Task: estimate the PBEsol result for Mg₂GaAl₂InO₈ (space group Cm).
Answer: formation energy -2.5 eV/atom

Task: estimate the AM05 result for KAuS₃(001) (space group C2/c) (6.9 Å thick layer) (remark: doubtful: it includes the strain energy of another functional's geometry).
Answer: surface energy 0.1 J/m2

Task: estimate the r2SCAN result for CuHgSI(010) (space group Pna2₁) (12.5 Å thick layer).
Answer: mean distance to the nearest neighbour 2.377 Å, distance between the film's outermost nuclei 11.04 Å and shortest distance between two atoms 2.193 Å

Q: What does OFR2 give for Ag₅In (space group R32)?
A: The calculated band gap is 0.0 eV.

Q: What does MS2 give for wurtz-stannite MgCu₂SiS₄?
A: The calculated widest gap near the Fermi level is 2.150 eV and the calculated gap between filled and empty levels is 2.150 eV.
Experiment gives it a band gap of 3.2 eV (orthorhombic).

Task: estimate the PBEsol result for the neutral Rh_Sc defect in LaScRhSi₂ (space group I4̄m2) (25-atom supercell, referenced to the pure elements).
Answer: formation energy -0.5 eV

Task: estimate the PET-OMat-S (machine-learned potential) result for Rb4ZrTiSb4 (space group I222).
Answer: formation energy -0.5 eV/atom

Q: What does SevenNet-l3i5 (machine-learned potential) give for Sc3GeTe2 (space group Fddd) (remark: without LO-TO splitting)?
A: The highest zone-center phonon is 212 cm-1.

Q: What does EAM (force field) give for Pd₃Au₈ (space group C2/m)?
A: The volume is 16 Å³/atom.

Q: What does r2SCAN give for Hf substituting for La in LaAuS2 (space group C2/m) (1 in 9)?
A: The substitution energy is 2.6 eV.

Task: estimate the rev-vdW-DF2 result for BaPt₂As (space group I4̄2d).
Answer: density of states within about 0.2 eV of the Fermi level 0.330 states/eV per atom

Task: estimate the r2SCAN result for RuWPt4Al8 (space group C2/m).
Answer: formation energy -0.8 eV/atom